First-principles data

Calculations on TmMn$_{6}$Sn$_{6}$ (space group P6/mmm, #191) with DFT-r2SCAN yield a K$_{0}$ of 65 GPa.
Calculations on Sn5Te6 (space group R-3m) with r2SCAN+rVV10 yield a K$_{0}$ of 36 GPa.